Computed values

## Na3VSe4 (space group R3c)
r2SCAN+rVV10 results
formation energy: -1.08 eV per atom